Simulation summary

We ran GGA-PBE on tetragonal Ti2SnN3Br [P4/mmm] and found that its calculated band gap Eg is 0.00 eV.

When the (100) surface of t-zirconia (9.0 Å film) is calculated with GGA-PBEsol, the calculated band gap Eg is 3.02 eV. When bulk ZrO2 (tetragonal, P42/nmc) is measured, the band gap is 5.8 eV.